Formula & Symmetry & Method & Wavelength (dip in reflectance) [nm] & Reflectance (dip in reflectance) [%] \\
\hline
CdEr2Ge2 & P4/mbm & DFT (r2SCAN) & 690 & 45 \\